Simulation summary

r2SCAN+rVV10 run on short-circuited Al(111)/wurtzite Al0.67Sc0.33N(0001)/Al(111) capacitor, 8 cation planes thick, ordered alloy with zigzag chains of the rarer cation, fcc Al strained to fit the film, abrupt single-domain model, with 1/3 F added for each outermost cation at its top interface, polarized away from the top interface, planes counted from the interface that the polarization points away from (remark: not checked against measurements; an electrode reconstructed) finished: cation ⟨q_Bader⟩ in cation layer 7 = 2.23 e, cation ⟨q_Bader⟩ in cation layer 8 = 2.07 e
r2SCAN+rVV10 run on zero-bias MIM junction of FE Hf0.5Zr0.5O2(001) (Pca2_1) with W(110) on both sides, 8 cation planes thick, ordered alloy, bcc W strained to fit the film, abrupt single-domain model, polarization counted from cubic fluorite, with 1 O added for each outermost cation at its top interface, polarized toward the top interface, planes counted from the interface that the polarization points away from (remark: not checked against measurements) finished: cation ⟨q_Bader⟩ in cation layer 7 = 2.67 e, cation ⟨q_Bader⟩ in cation layer 8 = 2.58 e